DFT results

InAlAsSb (R3m), neutral In-on-Sb antisite, 28-atom cell, from the pure elements
functional: DFT (PBE)
defect formation energy: 1.2 eV

CsCl-type CoAl, neutral Co vacancy defect, supercell size: 32 atoms, chemical potential limit: Al-rich
functional: DFT-LDA
remark: doubtful: it includes the strain energy of another functional's geometry
defect formation energy: 0.1 eV

orthorhombic TiVO4 (Cmmm), neutral vanadium antisite on the Ti site, 24-atom supercell, referenced to the pure elements
functional: r2SCAN meta-GGA
remark: doubtful: it includes the strain energy of another functional's geometry
defect formation energy: 1.7 eV

calcite-type GaBO3, neutral Ga antisite on the B site, 40-atom supercell, referenced to the pure elements
functional: PW91
remark: doubtful: it includes the strain energy of another functional's geometry
defect formation energy: 3.4 eV

hexagonal TaMoSe4 (P-6m2), neutral Se antisite on the Mo site, 24-atom supercell, referenced to the pure elements
functional: DFT (PBE)
remark: doubtful: it includes the strain energy of another functional's geometry
defect formation energy: 4.8 eV

cubic ordered Sn0.125Si0.875 (P-43m), neutral Si vacancy defect (next to 4 Si), supercell size: 32 atoms, chemical potential limit: Si-rich
functional: PW91
remark: doubtful: it includes the strain energy of another functional's geometry
defect formation energy: 2.4 eV

CuAu-ordered GaAs0.5Sb0.5, neutral Ga antisite on the Sb site, in-plane strain: +2.4% biaxial, plane: (001), cell size: 32 atoms, μ_i = μ_i(pure element)
functional: DFT (PBEsol)
defect formation energy: 1.4 eV

YSc3InN5 (Cm), neutral N vacancy (next to 4 Sc and 2 Y), 30-atom cell, from the pure elements
functional: DFT (PBEsol)
defect formation energy: 3.8 eV

trigonal PbSiGe2 (P3m1), neutral Si antisite on the Ge site (next to 3 Ge and 1 Pb), 32-atom supercell, referenced to the pure elements
functional: PET-MAD-S 1.6 (machine-learned potential)
defect formation energy: 0.2 eV

rhombohedral Al4Hf2C5 (R-3m), neutral C vacancy defect (next to 6 Hf), 33-atom supercell, referenced to the pure elements
functional: DFT (PBE)
defect formation energy: 1.5 eV

trigonal SnPtS2Se2 (P3m1), neutral interstitial Sn, 24-atom supercell, referenced to the pure elements
functional: PBE+D3(BJ)
defect formation energy: 0.3 eV

trigonal ordered In0.5Ga0.5Se0.5Te0.5 (P3m1), neutral Ga vacancy defect (next to 1 Ga and 3 Se), 32-atom supercell, referenced to the pure elements
functional: PET-MAD-S 1.6+D3(BJ) (machine-learned potential)
defect formation energy: 2.4 eV

SnSi2C3 (P3m1), neutral Si vacancy (site 2 of 2), 24-atom cell, from the pure elements
functional: MS2
remark: doubtful: it includes the strain energy of another functional's geometry
defect formation energy: 6.3 eV

monoclinic ordered Mg0.2Cd0.8Se0.6Te0.4 (Cm), neutral Te vacancy defect (next to 4 Cd), 30-atom supercell, referenced to the pure elements
functional: DFT (PBEsol)
defect formation energy: 2.3 eV

2H-MoSe2, neutral Se vacancy defect, supercell size: 24 atoms, chemical potential limit: Mo-rich
functional: PET-OMat-S+D3(BJ) (machine-learned potential)
defect formation energy: 2.3 eV

1T-PtSe2 (P-3m1), neutral Se vacancy, under +1.6% of biaxial strain in the (0001) plane, 27-atom cell, Pt-rich
functional: PET-MAD-S 1.6 (machine-learned potential)
remark: doubtful: it includes the strain energy of another functional's geometry
defect formation energy: 1.4 eV

rhombohedral ordered ZnSn0.5Ge0.5O3 (R3), neutral Ge antisite on the Zn site (site 2 of 2), 40-atom supercell, referenced to the pure elements
functional: DFT (PBE)
defect formation energy: 2.0 eV

AlBNP (P3m1), neutral B vacancy, 36-atom cell, from the pure elements
functional: PET-OMat-S+D3(BJ) (machine-learned potential)
defect formation energy: 2.8 eV

monoclinic ordered Sn0.25Ge0.75S0.5Se0.5 (Pm), neutral Ge antisite on the S site (next to 1 Ge and 2 Sn), 32-atom supercell, referenced to the pure elements
functional: rVV10
defect formation energy: 2.7 eV

monoclinic Ti2HfMoC4 (P2/m), neutral Hf antisite on the Mo site, 32-atom supercell, referenced to the pure elements
functional: DFT (PBE)
defect formation energy: -1.6 eV

cubic Cu (Fm-3m), neutral C interstitial defect, 27-atom supercell, referenced to the pure elements
functional: DFT-LDA
defect formation energy: 2.9 eV

trigonal LiInTe2 (P3m1), neutral Te vacancy defect (next to 1 In and 3 Li), 36-atom supercell, referenced to the pure elements
functional: DFT (PBEsol)
defect formation energy: 0.8 eV

orthorhombic ordered CsCl0.6Br0.4 (Cmmm), neutral Cs vacancy defect (site 2 of 3), 30-atom supercell, referenced to the pure elements
functional: MACE-MPA-0 (machine-learned potential)
defect formation energy: 3.2 eV

Ti2PdNiSi4 (Pm), neutral Pd-on-Si antisite (next to 2 Ni, 1 Pd, 3 Si and 4 Ti), 32-atom cell, from the pure elements
functional: DFT (PBEsol)
defect formation energy: 0.3 eV